DFT results

[DFT-LDA] ThSb2 (space group P4/nmm, no. 129): ρ_calc = 9.38 g/cc, electronic DOS g(E_F) = 0.35 per eV per atom
[r²SCAN] CsTaO3 (space group Pm-3m): ρ_calc = 8.65 g/cc, cohesive energy (E_coh) = 6.05 eV per atom
[GGA-PBE] ThPtAu (space group P-6m2): ρ_calc = 15.33 g/cc, E_compound − E_competing phases = 122 meV atom⁻¹, cohesive energy (E_coh) = 5.82 eV per atom, electronic DOS g(E_F) = 0.93 per eV per atom
[r2SCAN+rVV10] PbTlI3 (space group Cmcm, no. 63): ρ_calc = 6.48 g/cc, E_compound − E_competing phases = -1 meV atom⁻¹, cohesive energy (E_coh) = 2.70 eV per atom; vs lab value: density = 6.6 g/cm³ (measured density)
[r²SCAN] Be2Pd2Ca (space group I4/mmm, no. 139): ρ_calc = 5.70 g/cc, E_compound − E_competing phases = 114 meV atom⁻¹, cohesive energy (E_coh) = 4.02 eV per atom, electronic DOS g(E_F) = 0.29 per eV per atom
[r²SCAN] NaBrO3 (space group P213): ρ_calc = 3.38 g/cc, E_compound − E_competing phases = 127 meV atom⁻¹, cohesive energy (E_coh) = 2.80 eV per atom; vs lab value: density = 3.3 g/cm³
[r²SCAN] CuC4N3 (space group Fdd2, no. 43): ρ_calc = 1.45 g/cc, E_compound − E_competing phases = 428 meV atom⁻¹, cohesive energy (E_coh) = 5.67 eV per atom
[r²SCAN] CdAu2Rb2 (space group Immm, no. 71): ρ_calc = 7.24 g/cc, E_compound − E_competing phases = 24 meV atom⁻¹, cohesive energy (E_coh) = 2.15 eV per atom, electronic DOS g(E_F) = 0.38 per eV per atom
[GGA-PBE] Pt2PbTe3 (space group P3m1, no. 156): ρ_calc = 10.17 g/cc, E_compound − E_competing phases = 38 meV atom⁻¹, cohesive energy (E_coh) = 3.87 eV per atom, electronic DOS g(E_F) = 0.39 per eV per atom
[r2SCAN+rVV10] NbNaTe2 (space group R3m, no. 160): ρ_calc = 6.15 g/cc, E_compound − E_competing phases = 8 meV atom⁻¹, cohesive energy (E_coh) = 3.99 eV per atom
[r²SCAN] Sr3(BO3)P (space group P63/mmc): ρ_calc = 3.83 g/cc, E_compound − E_competing phases = -44 meV atom⁻¹, cohesive energy (E_coh) = 5.51 eV per atom
[r²SCAN] RhCoCu2O4 (space group R-3m, no. 166): ρ_calc = 6.84 g/cc, E_compound − E_competing phases = 33 meV atom⁻¹, cohesive energy (E_coh) = 4.59 eV per atom
[r²SCAN] Zn2CdCu2Ca (space group Cmmm, no. 65): ρ_calc = 6.53 g/cc, cohesive energy (E_coh) = 2.52 eV per atom, electronic DOS g(E_F) = 0.424 per eV per atom
[r²SCAN] BaPtAs (space group P63/mmc): ρ_calc = 8.66 g/cc, E_compound − E_competing phases = 26 meV atom⁻¹, cohesive energy (E_coh) = 4.66 eV per atom, electronic DOS g(E_F) = 0.78 per eV per atom
[r2SCAN+rVV10] Nb2PdS6 (space group C2/m, no. 12): ρ_calc = 4.60 g/cc, E_compound − E_competing phases = -11 meV atom⁻¹, cohesive energy (E_coh) = 5.02 eV per atom, electronic DOS g(E_F) = 0.14 per eV per atom
[r²SCAN] SnHgKF6 (space group P-1, no. 2): ρ_calc = 5.23 g/cc, E_compound − E_competing phases = 19 meV atom⁻¹, cohesive energy (E_coh) = 3.63 eV per atom